Ti₈Ta₂Rh [P1̄], Nb_Ti defect (next to 1 Rh, 1 Ta and 9 Ti), 1 of 24 replaced
functional: PBEsol
DOS near EF (about ±0.4 eV): 1.390 states/eV per atom

In₈N₅P₃ [Pm]
functional: MS-B86bl
DOS near EF (about ±0.4 eV): 0.069 states/eV per atom

Ga₂Al₃O₈ [C2/m]
functional: HSE06
DOS near EF (about ±0.4 eV): 0.284 states/eV per atom

Ta₃WS₆Se₂ [Imm2], P_Se defect, 1 of 4 replaced
functional: rVV10
DOS near EF (about ±0.4 eV): 0.532 states/eV per atom

Th3P4-type Pa₃As₄
functional: r2SCAN
DOS near EF (about ±0.4 eV): 1.683 states/eV per atom

CoAl₅ [I4/mcm], Co_Al⁰ defect (9-fold site), 24-atom supercell
functional: r2SCAN
DOS near EF (about ±0.4 eV): 0.382 states/eV per atom

ScHfCoCu [F-43m]
functional: r2SCAN
DOS near EF (about ±0.4 eV): 0.575 states/eV per atom
spin polarization near the Fermi level: 6.93 %
max. atomic spin moment ms: 1.190 μB

Ca₂Ir₄ZnGa₃ [P4̄m2], Zn_Ca⁰ defect, 30-atom supercell
functional: HSE03
DOS near EF (about ±0.4 eV): 0.329 states/eV per atom

1T-TiSe₂, Te_Ti defect, 1 of 9 replaced
functional: r2SCAN
remark: doubtful: the average over energy may be far from the value at the Fermi level itself, and can even change the other way
DOS near EF (about ±0.4 eV): 0.245 states/eV per atom

HfTaAl₄ [F4̄3m], Al_Hf⁰ defect, 48-atom supercell
functional: rSCAN
DOS near EF (about ±0.4 eV): 0.418 states/eV per atom

Sn3Ge7Si2 [C2], neutral Sn vacancy (next to 3 Ge and 1 Sn), 36-atom cell
functional: HISS
DOS near EF (about ±0.4 eV): 0.135 states/eV per atom

MgZrAuIn [F-43m]
functional: LDA
remark: doubtful: the average over energy may be far from the value at the Fermi level itself, and can even change the other way
DOS near EF (about ±0.4 eV): 0.679 states/eV per atom